Computed values

crystal  space group  system  functional  magnetic moment [μB per atom]
VPtS₂Se₂  -  atomically thin sheet  DFT-PBEsol  0.2
Li₈VO₆  #148  with the lattice vectors of Li₈HfO₆  DFT-PBE  0.1